Calculated properties

Formula & Space group & System & Theory & Result \\
\hline
Mg₃O₈Sc₂Si & Cm & - & HSE06+BSE & Eb (lowest direct exciton) 0.512 eV; spectral position of the lowest-energy bright exciton 5.192 eV; refractive index n at 589 nm with electron-hole interaction 1.906 \\
NbO₄Sc & I4₁/a & - & HSE06+BSE & Eb (lowest direct exciton) 0.670 eV; spectral position of the lowest-energy bright exciton 4.629 eV; energy at which optical absorption first reaches 10 per micrometre 4.727 eV; reflectivity R(λ = 589 nm) 16.53 %; index of refraction n for 589 nm light 2.370 \\
Br₂ClCs₂F₃ & P3m1 & - & HSE06+BSE & Eb (lowest direct exciton) 3.459 eV \\
AsO₄Yb & I4₁/amd & - & HSE06+BSE & Eb (lowest direct exciton) 0.836 eV; refractive index n at 589 nm with electron-hole interaction 1.924 \\
rutile-type O₂Si & - & (100)-oriented surface, 8.4 Å slab & HSE06+BSE & Eb (lowest direct exciton) 1.448 eV; spectral position of the lowest-energy bright exciton 5.404 eV \\
BrCsF₆ & R3̄m & - & HSE06+BSE & Eb (lowest direct exciton) 2.955 eV; spectral position of the lowest-energy bright exciton 3.247 eV \\
Sr2YTaO6 & I4/m & - & HSE06+BSE & Eb (lowest direct exciton) 0.757 eV; spectral position of the lowest-energy bright exciton 4.929 eV; refractive index n at 589 nm with electron-hole interaction 2.147 \\
Ba₂O₈Sr₄Ti & I4/mmm & - & HSE06+BSE & Eb (lowest direct exciton) 0.736 eV; refractive index n at 589 nm with electron-hole interaction 2.038 \\
MoS₃SeW & Pmn2₁ & 2D sheet, 1-layer & HSE06+BSE & Eb (lowest direct exciton) 0.524 eV; spectral position of the lowest-energy bright exciton 1.768 eV \\
MgZnS2 & Pmc21 & (010) surface, 6.8 Å film & HSE06+BSE & Eb (lowest direct exciton) 0.912 eV; spectral position of the lowest-energy bright exciton 3.106 eV \\
Cd₂NbO₇Ta & Cm & - & HSE06+BSE & Eb (lowest direct exciton) 0.782 eV; spectral position of the lowest-energy bright exciton 4.064 eV; energy at which optical absorption first reaches 10 per micrometre 4.084 eV; reflectivity R(λ = 589 nm) 13.02 %; index of refraction n for 589 nm light 2.129 \\